Compound & Space group & System & experiment & Theory & Remark & Total magnetic moment per atom [Bohr magnetons per atom] \\
\hline
NbVBr$_{6}$ & P$\bar{3}$1m & at the lattice parameters of NbVI$_{6}$ & - & LAK & - & 0.25 \\
iron monoaluminide & Pnma & - & - & WC & - & 0.95 \\
MnNb2S4Se2 & P3m1 & spins alternating (0001) planes & - & r²SCAN+rVV10 & - & 0.00 \\
cubic Heusler Mn3Ge & Fm-3m & - & Mn3Ge (D0_22, I4/mmm): saturation moment per atom = 0.23 μB (298 K, composition Mn3.4Ge) & MN15-L & - & 2.41 \\
L21 MnIr$_{2}$Si & - & - & - & DFT (LDA) & - & 1.14 \\
TiCo$_{6}$Ge$_{5}$ & Cmmm & - & - & DFT-PBEsol & - & 0.32 \\
FeCo$_{2}$PtN & P4/mmm & (001) biaxial strain, ε = -2% & - & DFT-PBEsol & - & 1.16 \\
FeCu$_{12}$In$_{3}$ & P4/mmm & +4.5% [100] uniaxial strain, lateral dimensions fixed & - & DFT-HSE06 & - & 0.21 \\
Nd$_{2}$MnRePb$_{2}$ & P$\bar{4}$m2 & - & - & DFT-PBEsol & - & 1.58 \\
C$_{8}$H$_{28}$F$_{6}$N$_{2}$O$_{4}$V$_{2}$ & P$\bar{1}$ & under 2 GPa & - & DFT (LDA) & - & 0.04 \\
Mn$_{2}$Ni$_{3}$Au$_{3}$ & Pmmm & - & - & DFT-HSE06 & - & 1.49 \\
CrPt$_{12}$Sn$_{3}$ & P4/mmm & - & - & DFT-PBEsol & - & 0.18 \\
MnAu$_{3}$ & Pm$\bar{3}$m & - & - & DFT-r2SCAN & not the ground state & 1.18 \\
WV$_{2}$S$_{2}$Se$_{4}$ & P3m1 & (11$\bar{2}$0)-layered antiferromagnetic order & - & SCAN+rVV10 & - & 0.00 \\
Co4CuNiAl2 & Cmmm & - & - & DFT-r2SCAN & - & 0.77 \\
NiGeO$_{3}$ & R$\bar{3}$ & - & - & DFT-HSE06 & - & 0.00 \\
VCr2CoRh4 & I4/mmm & at 6 GPa & - & DFT-PBEsol & doubtful: the k-mesh, or the interpolation on it, may be too coarse & 0.17 \\
ScVO3 & Pnma & - & - & Hartree-Fock & - & 0.40 \\
Mn$_{2}$Fe$_{3}$Pt$_{3}$ & R3m & under 12 GPa & - & DFT-r2SCAN & - & 0.00 \\
Mn$_{3}$AlTe$_{6}$ & Pm & under 1.5 GPa & - & DFT-PBEsol & - & 0.95 \\
Zr$_{3}$Co$_{8}$In & P3m1 & ferromagnetic & - & MS0 & - & 0.64 \\
ScMnAu$_{2}$ & P4/mmm & - & - & DFT (LDA) & not the ground state & 0.83 \\
La$_{2}$MnZnAs$_{2}$O$_{2}$ & P$\bar{4}$m2 & - & - & DFT-PBEsol & - & 0.00 \\
copper(II) chloride & - & two-dimensional structure, -2.4% in-plane uniaxial strain perpendicular to the shortest lattice vector & - & DFT-PBEsol & - & 0.32 \\